Simulation summary

## LaInGa (Imma)
r²SCAN results
maximum ρλ over the transport axes: 29.4 ×10⁻¹⁶ Ω m²

## intermetallic Zr2AgAl3 (#166)
r²SCAN results
maximum ρλ over the transport axes: 17.8 ×10⁻¹⁶ Ω m²
degree of transport spin polarisation: -6 %

## ordered ScMg0.5Zn0.5Pd2 (#166)
r²SCAN results
maximum ρλ over the transport axes: 8.76 ×10⁻¹⁶ Ω m²

## zirconium carbide (Zr3C2) (#166)
r²SCAN results
maximum ρλ over the transport axes: 49.5 ×10⁻¹⁶ Ω m²

## silver manganese fluoride (AgMnF5) (#15)
r2SCAN+U results
maximum ρλ over the transport axes: 148 ×10⁻¹⁶ Ω m²
degree of transport spin polarisation: 100 %

## intermetallic TcRh6Sn (#123)
r²SCAN results
maximum ρλ over the transport axes: 18.5 ×10⁻¹⁶ Ω m²

## Ac2Pd2Au (Cmmm)
r²SCAN results
maximum ρλ over the transport axes: 17.2 ×10⁻¹⁶ Ω m²

## ScFe2Pd8 (C2/m)
r²SCAN results
maximum ρλ over the transport axes: 24.7 ×10⁻¹⁶ Ω m²
degree of transport spin polarisation: 48 %

## intermetallic Sc4Co2RuSn (#166)
r²SCAN results
maximum ρλ over the transport axes: 344 ×10⁻¹⁶ Ω m²

## intermetallic Y2Pd2Cu15 (#166)
r²SCAN results
maximum ρλ over the transport axes: 16.4 ×10⁻¹⁶ Ω m²

## intermetallic LuPb2 (#139)
r²SCAN results
maximum ρλ over the transport axes: 9.92 ×10⁻¹⁶ Ω m²

## La2IrPt3Si4 (P-4m2)
r²SCAN results
maximum ρλ over the transport axes: 38.7 ×10⁻¹⁶ Ω m²

## AuSn5P4 (I4/mmm)
r²SCAN results
maximum ρλ over the transport axes: 22.4 ×10⁻¹⁶ Ω m²

## Ni3FeSn2(PO4)6 (#146)
r2SCAN+U results
maximum ρλ over the transport axes: 185 ×10⁻¹⁶ Ω m²
degree of transport spin polarisation: 100 %

## silver cobalt fluoride (Ag2Co2F7) (#141)
r2SCAN+U results
maximum ρλ over the transport axes: 110 ×10⁻¹⁶ Ω m²

## magnesium palladium silicide (Mg2Pd8Si) (#71)
r²SCAN results
maximum ρλ over the transport axes: 18.8 ×10⁻¹⁶ Ω m²